Formula  Symmetry  Theory  Result
Ba2Ni2Sb2N  C2/m  r²SCAN  elastic constant (C44) 27.5 GPa; elastic constant (C55) 23.6 GPa; elastic constant (C66) 28.5 GPa; elastic constant (C15) -4.0 GPa; elastic constant (C25) 9.4 GPa; elastic constant (C35) 3.9 GPa
TaWMo  I4mm  r²SCAN  elastic constant (C11) 469 GPa; elastic constant (C12) 167 GPa; elastic constant (C13) 172 GPa; elastic constant (C33) 446 GPa; elastic constant (C44) 114 GPa; elastic constant (C66) 109 GPa